Simulation summary

When the cleavage of the Zr–O bond by HF in water for the Zr(OH)₂F-OZr(OH)₃ cluster model of ZrO₂ (3 additional explicit waters, etchant concentration 1 mol/L, via initial coordination of the entering group to the metal) is calculated with ωB97M-V/SMD//B3LYP-D4 (remark: this method missed its lab check; includes the metal's uptake of water; the metal may hold too few waters; forms with a further bridge, which can be much lower, were left out), the electronic energy of the first saddle point (Zr–F bond formation) measured from the separated reactants is -131.0 kJ mol⁻¹, the relative electronic energy of IM1 with the bond uncleaved and a new non-water group on the metal center (separated reactants as zero) is -202.2 kJ mol⁻¹, the ΔE(TS2, 2 H transfers) relative to separated reactants is -134.7 kJ mol⁻¹, the relative electronic energy of intermediate 2 with the bond uncleaved and a new ligand other than water at the metal center (separated reactants = 0) is -199.7 kJ mol⁻¹ and the E_elec(TS3, Zr–O cleavage) − ΣE_elec(isolated reactants) is -147.4 kJ mol⁻¹.

When the aqueous cleavage of the Ge-Ge bond of GeH2(GeH3)-GeH3 (a cluster model of germanium) by OH⁻ (1 further explicit water, etchant at 1 mol/L, direct path with no adduct) is calculated with ωB97M-V/SMD//B3LYP-D4 (remark: this method missed its lab check; no saddle was found, so a constrained structure stands in for it; with so few waters the separated reactants lie too high, so the etchant seems too reactive), the electronic energy of the first transition state relative to the separated reactants (Ge-O forms and Ge-Ge breaks) is 18.5 kJ/mol.